DFT results

MgTi3Fe4 (R-3m)
functional: PBEsol
elastic constant C13: 122.8 GPa
elastic constant C33: 268.1 GPa
elastic constant C44: 93.22 GPa
largest spin moment on one atom: 0.579 μB
Poisson's ratio (Hill average): 0.294
longitudinal speed of sound in a polycrystal: 6.638 km/s

Bi$_6$S$_2$Te$_7$ (C2/m), -4.5% (100) biaxial strain, out-of-plane dimension fixed
functional: PET-MAD-S 1.6+D3(BJ) (machine-learned potential)
energy relative to the unstrained cell: 39.47 meV/atom
mean in-plane stress, positive in tension: -4.988 GPa

V$_4$Pt (Fmmm), at 12 gigapascals
functional: AM05
density of states within about 0.2 eV of the Fermi level: 1.083 states/eV per atom

Nb$_2$WMoSe$_8$ (Pmm2), +0.75% axial strain in the [100] direction
functional: r2SCAN+D3(BJ)
density of states within about 0.4 eV of the Fermi level: 0.396 states/eV per atom
energy relative to the unstrained cell: 0.434 meV/atom
uniaxial stress, positive in tension: 1.108 GPa

MnC18N5H16O4 (P-1), +4.5% uniaxial strain along [001]
functional: r2SCAN+rVV10
theoretical band gap: 1.37 eV

Sr2Au2Bi (Immm)
functional: MACE-MPA-0 (machine-learned potential)
remark: doubtful: it relaxed to a cell whose proportions differ from the given one's by over 8%
volume: 29.6 Å³ per atom

Pt$_3$AgCu$_2$Al$_2$ (Pmmm)
functional: MACE-MPA-0 (machine-learned potential)
shear modulus (Hill average): 63.43 GPa
Young's modulus (Hill average): 169.6 GPa
Poisson's ratio (Hill average): 0.337
longitudinal speed of sound in a polycrystal: 4.516 km/s
transverse speed of sound in a polycrystal: 2.241 km/s
elastic Debye temperature: 308.0 K

Ag$_2$ZnSiSSe$_3$ (Cm), biaxially strained by +1.2% in the (001) plane
functional: HSE06
theoretical smallest direct gap: 1.888 eV